{"compound": "Hf1 La3 Li1 O9 Ti1", "space_group": "P1", "method": "r²SCAN", "G [GPa]": 70, "E [GPa]": 175}
{"compound": "La3TiO6", "space_group": "P-1", "method": "the learned potential PET-MAD, at its own relaxed structure and not DFT's", "MLIP-relaxed volume [Å³/atom]": 14.42, "MLIP formation energy (MLIP-relaxed structures) [eV/atom]": -3.560, "ΔE_MLIP vs. competing phases (all phases MLIP-relaxed) [meV atom⁻¹]": 43}
{"compound": "Ba1 Se4 Sn1 Zn1", "space_group": "P31", "method": "r²SCAN", "ρ_calc [g/cm³]": 4.90, "energy above the convex hull of competing phases [meV atom⁻¹]": -8, "E_coh [eV/atom]": 3.56, "experimental value": "Ba1 Se4 Sn1 Zn1 (orthorhombic): density 5.081 g/cm³ (calculated from X-ray cell)"}
{"compound": "NiPd5P", "space_group": "P4/mmm", "method": "r²SCAN", "formation energy per atom [eV/atom]": -0.28}